Calculated properties

At the r2SCAN+rVV10 level, the reaction O-H* + SiH(NMe2)3 → O-SiH(NMe2)2* + HNMe2 (first ligand exchange) on hydroxylated m-HfO2(-111) surface with 2.3 nm⁻² terminal and 2.3 nm⁻² bridging OH (simulation box cross-sectional area: 1.31 nm2) (remark: this method missed its lab check on barriers; a higher saddle may lie on the way; includes a rearrangement after desorption) shows an overall barrier E_b (biggest climb from any state to a downstream state, up to and including desorption) of 0.44 eV. According to r2SCAN on HSE06 geometries, O on C's site next to Sn on C's site in C [Fd-3m] (charge +1, spin 1/2, about Cs symmetry, nucleus: C with 4 C at 1.49 to 1.55 Å, 1.49 Å from the atom with the most spin, mean of 2 alike) has a local spin population from Voronoi analysis of 0.000 electrons. At the r2SCAN level, the recoil ejection of SiF3 from the surface of amorphous SiO2 bearing OH, reconstructed and then loaded with 5.5 HF per square nanometre (SiF3 launched as a whole along the outward normal, its Si having 2 bonds to surface O and lying 1.77 Å below the outermost atom, 1.45 nm² surface cell, T = 0 K) (remark: not checked against measurements; a learned potential made the glass) shows a rigid separation energy of neutral SiF3 from the surface (no atoms relaxed) of 10.07 eV. According to HSE06 on r2SCAN geometries, an O atom (bonded to 3 In; 2.74 Å from the defect) at an O vacancy holding one H (charge +1; as H on metal; the missing O was bonded to 4 In; nearest metals In at 1.9 Å, In at 2.3 Å, In at 2.6 Å, In at 2.8 Å and In at 3.3 Å) in amorphous In-Ga oxide (In:Ga = 3:1) (remark: such values missed their lab check; a learned potential made the glass) has a ¹⁷O quadrupolar coupling constant C_Q of 5.21 MHz. At the PBEsol level, vacancy-mediated carbon diffusion on the oxygen sublattice in zircon (ZrSiO4) (path: the lowest for long-range travel, charge -2) (remark: not checked against measurements) shows a lowest eigenvalue of the saddle-point elastic dipole tensor relative to the orientation-averaged ground state (positive for lattice expansion) of -25.7 eV, a ΔP_2 (ΔP_1 ≤ ΔP_2 ≤ ΔP_3), principal values of the saddle-point elastic dipole minus the orientation-averaged ground-state dipole, positive = expansive of -15.7 eV and a largest principal value of the saddle-point elastic dipole tensor relative to the orientationally averaged ground-state dipole tensor (positive for lattice expansion) of 1.7 eV. At the HSE06 level, oxygen vacancy occupied by one hydrogen atom in low-density amorphous InGaZnO4 (ρ = 4.75 g/cm³) (mean over 3 sites with 1 In + 1 Ga + 1 Zn around the site) (remark: a learned potential made the glass; not checked against measurements) shows a reaction energy per H for filling the vacancy from H2 gas (negative = favorable), charge state 0 when empty and +1 when filled, Fermi level at the CBM of 0.22 eV and a reaction energy per H for filling the vacancy from H2 gas (negative = favorable), charge state +2 when empty and +1 when filled, Fermi level at the CBM of -0.99 eV. According to RPBE//rev-vdW-DF2, splitting of CH3OH* into CH3* and OH* on the (111) face of iridium with preadsorbed chlorine at 7.8 × 10¹⁴ cm⁻² (slab area 1.03 × 10⁻¹⁴ cm² per cell) (remark: not checked against measurements; the layer rearranges into a higher form than its reference, and a lower one may exist; the search may have missed a lower arrangement of the layer) has a reaction energy relative to isolated adsorbed species, without coadsorbate interactions of 0.81 eV. At the rev-vdW-DF2 level, solid Sr(C14H23)2(thf) (C14H23 has SMILES CC(C)c1cc(C(C)C)c(C(C)C)[cH-]1) (molecular crystal, SG C2/c, 2 f.u./primitive cell) (remark: this method missed its lab check on differences between like compounds; melting and decomposition are ignored; this method overstates metal-organics' vapor pressures, on average over tenfold; this functional's sublimation energies depend on the pseudopotentials) shows a log10 VP (Pa, 25 °C) of -11.4, a log10 VP (Pa, 200 °C) of 0.1, a log10 VP (Pa, 250 °C) of 2.0, a log10 VP (Pa, 300 °C) of 3.5 and a sublimation temperature T_sub at a vapour pressure of 1 mmHg of 527 K. According to r2SCAN on PBEsol geometries, substitutional Pd on the Ta site at the 1/2⟨111⟩ 71° mixed dislocation in cubic Ta [#229] (1/2⟨111⟩(110) slip system, dislocation line along ⟨111⟩, one defect every 8.5 Å along the dislocation) (remark: this method missed its lab check) has an E_b to the dislocation, positive if attractive of 0.40 eV. At the LAK + Landauer transport level, F at the Σ11 (332)[1-10] symmetric tilt grain boundary in fcc Cu (substituting for Cu, 3.34 solute atoms per nm²) (remark: the same calculation in r2SCAN missed its lab check on pure metals' clean boundaries; the solute changed the boundary's structure; may not be converged) shows an additional specific resistance due to the solute of 0.323 fΩ m², an area-specific resistance of 0.510 fΩ m², a ⟨R⟩, average electron reflection probability of 36.4 % and an areal Landauer conductance of 0.7133 ×10¹⁵ S/m². According to PBEsol on r2SCAN+rVV10 geometries, an isolated slab of 6 cation layers cleaved from bulk rutile GeO2 (P42/mnm) along the (110) plane (2×1 supercell, non-passivated, 2 Y_Ge and 1 V_O in each 36 Å² cell, dopants placed in the outermost cation layer) (remark: not checked against measurements) has a solution energy (taking up bixbyite Y2O3 and giving off rutile GeO2) of -0.005 eV per Y and a change in vacuum-level discontinuity on dopant incorporation (surface near the dopants minus remote surface) of -0.55 eV. At the DD-r2SCAN level, the carbon-hydrogen pair (C_N–H_i) in beta-Si3N4 (3-fold Si-coordinated N site, mean distance 1.74 Å, total magnetic moment 1 μB for q = -1 and 0 μB for q = -2, metastable configuration for q = -1) (remark: one charge is never the lowest (negative U); the pair isn't bound at some charges) shows a configuration-coordinate difference ΔQ between the q = -1 and q = -2 equilibrium geometries of 1.53 amu^½ Å and a largest single-atom relaxation between charge states -1 and -2 of 1.02 Å.